We ran GGA-PBEsol on the (11$\bar{2}$0) surface plane of sodium oxide NaO (space group P6$_{3}$/mmc) (t$_{film}$ = 5.5 Å) and found that its electron affinity is 1.53 eV.

When a sheet of Hf$_{2}$PtS$_{3}$Se$_{3}$ (space group Cm) (2L) is calculated with optB88-vdW, the ionization potential is 5.90 eV.